{"formula": "copper dialuminide (CuAl2)", "sg": "I4/mcm, tetragonal", "case": "Ar trapped at a vacancy of Cu", "xc": "DFT (r2SCAN)", "remark": "not checked against measurements; the small cell strains the interstitial, raising its energy", "log10 of the vacancy-to-host-atom ratio at which half of the argon is trapped at 100 °C": -24.1, "log10 of the vacancy-to-host-atom ratio at which half of the argon is trapped at 400 °C": -13.9, "log10 of the vacancy-to-host-atom ratio at which half of the argon is trapped at 800 °C": -9.2}